Simulation summary

compound	space group	case	method	remark	result
monoclinic Mg6Cd9BiSe14	Cm, monoclinic	-	Hartree-Fock	-	max. atomic spin moment ms 0.350 μB
tetragonal Ba2La4As3N2	I4/mmm, tetragonal	-	DFT (r2SCAN)	-	E_f -1.48 eV atom⁻¹
rhombohedral Zr2Ti2VN5	R3m, rhombohedral	C on the N site (C_N) (next to 3 V and 3 Zr), sublattice concentration 1/20	DFT (PBEsol)	-	density of states within about 0.4 eV of the Fermi energy 0.425 states/eV per atom
monoclinic NbW2Pt2Si6	Cm, monoclinic	-	DFT (r2SCAN)	-	E_f -0.24 eV atom⁻¹
rhombohedral Sr2TeBr2	R-3m, rhombohedral	neutral Br antisite on the Te site (Br_Te), vs. pure elements, 35 atoms/cell	r2SCAN+D4	doubtful	formation enthalpy 0.84 eV
double perovskite BYNO	-	-	DFT (r2SCAN)	-	E_f -3.45 eV atom⁻¹
tetragonal Pt2CuAl	P4/mmm, tetragonal	Ag on the Cu site (Ag_Cu), sublattice concentration 1/8	optB88-vdW	-	density of states within about 0.4 eV of the Fermi energy 0.215 states/eV per atom
Al4P2AsSb	I-4	Si substituting for P (site 1 of 2), 1 in 8	DFT (r2SCAN)	doubtful	total spin magnetic moment of the cell 0.332 μB; max. atomic spin moment ms 0.060 μB
tetragonal TaCoNi2(100) surface	I-4m2, tetragonal	t_film = 9.1 Å	MS-PBEl	doubtful: it includes the strain energy of another functional's geometry	specific surface energy 3.02 J/m2
Ga5Al2N5P2	P1	neutral Al vacancy (4-fold site), 28-atom cell	HSEsol	doubtful	total spin magnetic moment of the cell 0.333 μB; max. atomic spin moment ms 0.113 μB
rhombohedral CuNO3 (copper(I) nitrate)	R-3c, rhombohedral	-	DFT (r2SCAN)	-	median optical transition energy 1.433 eV
tetragonal Ni2AuIn	P4/mmm, tetragonal	Ag on the Au site (Ag_Au), sublattice concentration 1/8	DFT (LDA)	doubtful: the average over energy may be far from the value at the Fermi level itself, and can even change the other way	density of states within about 0.4 eV of the Fermi energy 0.602 states/eV per atom
tetragonal Cd2SPo(110) surface	I-42d, tetragonal	t_film = 8.9 Å	DFT (PBEsol)	-	CBM depth below vacuum 4.20 eV
tetragonal Mg4MnPd5(110) surface	P4/mmm, tetragonal	t_film = 8.5 Å	hybrid DFT (HSE06)	not the ground state	work function φ 3.97 eV
orthorhombic MgZnO2	Cmmm, orthorhombic	neutral Zn vacancy defect (Vac_Zn) (site 2 of 2), vs. pure elements, 24 atoms/cell	r2SCAN+D3(BJ)-ATM	-	formation enthalpy 4.78 eV
rhombohedral La3Ru2	R-3c, rhombohedral	neutral La vacancy defect (Vac_La), supercell of 30 atoms, under lanthanum-rich conditions	DFT (r2SCAN)	doubtful	formation enthalpy 2.45 eV
RaO	P63/mmc	-	hybrid DFT (HSE06)	-	unit-cell edge length a 3.911 angstrom; unit cell dimension c 6.786 angstrom; crystallographic density Dx 8.944 g/cm³; mean NN distance 2.824 angstrom; shortest nearest-neighbor distance 2.824 angstrom
PdNi4	-	(110)-oriented slab, t_film ≈ 8 Å, surface ∥ parent {210}_cubic	HSEsol	-	density of states within about 0.2 eV of the Fermi energy 0.254 states/eV per atom; spin polarization near the Fermi level -15.68 %; max. atomic spin moment ms 1.071 μB
orthorhombic Hf3Co2Ni2Si5	Pmm2, orthorhombic	neutral H interstitial (H_i), vs. pure elements, 24 atoms/cell	hybrid DFT (HSE06)	doubtful: it includes the strain energy of another functional's geometry	formation enthalpy 0.10 eV
tetragonal Y3CuZnAg	I4/mmm, tetragonal	-	DFT (PBEsol)	-	bulk modulus B 74 GPa
monoclinic MgTl2Cl4(001) surface	C2/m, monoclinic	t_film = 15.1 Å	DFT (PBEsol)	-	specific surface energy 0.10 J/m2
RuCu4Al5	Cm	neutral H interstitial, 30-atom cell	hybrid DFT (HSE06)	-	density of states within about 0.4 eV of the Fermi energy 0.245 states/eV per atom
tetragonal Au2AgIn2Sn	P-4m2, tetragonal	Zn on the Au site (Zn_Au), sublattice concentration 1/8	hybrid DFT (HSE06)	-	density of states within about 0.4 eV of the Fermi energy 0.313 states/eV per atom
triclinic Al4Ga2AsP5	P1, triclinic	-	MS2	-	E_f -0.62 eV atom⁻¹